r²SCAN gives the (100) surface of BaUTe4 in C2/m (12.3 Å film) a surface energy σ of 0.37 J/m^2.